Simulation summary

Q: What does r2SCAN and r2SCAN+rVV10 give for Sb2AsS2 (C2/m)?
A: The low-frequency dielectric constant is 87.0.

Task: estimate the r2SCAN result for gamma-yttrium pyrosilicate (calculated at 300 K).
Answer: 50% thermal conductivity accumulation frequency at 100 nm grain size 91 cm⁻¹ and 90% thermal conductivity accumulation frequency at 100 nm grain size 269 cm⁻¹

Q: What does r2SCAN give for FeNi8 (#139)?
A: The square root of the per-axis mean-square displacement (MSD) of Fe at 298 K is 0.063 Å and the square root of the per-axis mean-square displacement (MSD) of Ni at 298 K is 0.063 Å.

Q: What does r2SCAN+rVV10 give for CuIn5Se8 (#216)?
A: The phonon free energy Fph(50 K) is 23 meV/atom, the phonon free energy Fph(100 K) is 17 meV/atom, the phonon free energy Fph(200 K) is -7 meV/atom, the phonon free energy Fph(298 K) is -44 meV/atom, the phonon free energy Fph(600 K) is -198 meV/atom and the phonon free energy Fph(1000 K) is -463 meV/atom.